β-Si3N4(10-10) with surface group densities of 4.5 nm⁻² for NH2 and 4.5 nm⁻² for NH, etch step (*N)2SiF2 + HF(g) + HF(g) → (*N)SiF3 + *NH + HF(g) (HF breaking the Si-N back bond, with a second HF as the proton's relay; once the site has reacted with 1 HF), 1.32 nm² cell by HSE06-D3(BJ)//r2SCAN+rVV10 (remark: not checked against measurements; a proton is already shared or passed in the adsorbed state) → co-adsorption energy of both molecules before reaction (negative if bound) -1.76 eV
OH-terminated α-quartz SiO2(0001) (geminal silanols, 9.7 OH/nm²), etch step (*O)2SiF(OH) + HF(g) + H2O(g) → (*O)2SiF2 + H2O(g) + H2O(g) (HF replacing OH, with H2O as the proton's relay), 1.44 nm² cell by RPBE//r2SCAN+rVV10 (remark: not checked against measurements) → co-adsorption energy of both molecules before reaction (negative if bound) -0.53 eV, reaction energy (from the separated reactants to the separated products) -0.08 eV, reaction energy (from the separated reactants to the adsorbed products, before desorption) -0.49 eV, desorption energy of both gaseous products 0.41 eV
Si(100)-(2×1) surface with every surface dimer terminated by one H per atom, etch step (*Si)2(*SiH)SiH + H2O(g) + H2O(g) → (*Si)2SiH(OH) + *SiH2 + H2O(g) (H2O breaking the Si-Si dimer bond, with a second H2O as the proton's relay), 1.18 nm² cell by RPBE//r2SCAN+rVV10 (remark: not checked against measurements) → co-adsorption energy of both molecules before reaction (negative if bound) 0.13 eV
hydroxylated In2O3(111) (bixbyite) carrying 3.4 bridging OH groups per nm², etch step *In + *OH + HF(g) + H2O(g) → *In-F + H2O(g) + H2O(g) (HF turning OH into H2O, with H2O as the proton's relay), 1.78 nm² cell by rev-vdW-DF2//r2SCAN+rVV10 (remark: not checked against measurements) → co-adsorption energy of both molecules before reaction (negative if bound) -1.67 eV, reaction energy (from the separated reactants to the separated products) -0.38 eV, reaction energy (from the separated reactants to the adsorbed products, before desorption) -2.02 eV
Ge(111), with one H on each top Ge atom, etch step (*Ge)GeH3 + HF(g) + H2O(g) → *GeH + GeH3F(g) + H2O(g) (HF breaking the last Ge-Ge back bond, with H2O as the proton's relay), 1.25 nm² cell by RPBE//r2SCAN+rVV10 (remark: not checked against measurements) → co-adsorption energy of both molecules before reaction (negative if bound) -0.23 eV, reaction energy (from the separated reactants to the separated products) -0.09 eV, reaction energy (from the separated reactants to the adsorbed products, before desorption) 0.04 eV, desorption energy of both gaseous products -0.13 eV
Si0.5Ge0.5(100) with each Si–Ge dimer capped by OH at Si and H at Ge, alternating sides along the row, etch step (*Ge)(*GeH)(*Si)Si(OH) + HF(g) + H2O(g) → (*Ge)(*Si)SiF(OH) + *GeH2 + H2O(g) (HF breaking the Si-Ge dimer bond, with H2O as the proton's relay), at the Si that starts bonded to O at 1.66, Si at 2.36, Ge at 2.40 and Ge at 2.46 Å, whose 2.46 Å bond breaks, 1.22 nm² cell by r2SCAN+rVV10 (remark: not checked against measurements; one random arrangement of the alloy) → co-adsorption energy of both molecules before reaction (negative if bound) -1.29 eV, reaction energy (from the separated reactants to the separated products) -1.55 eV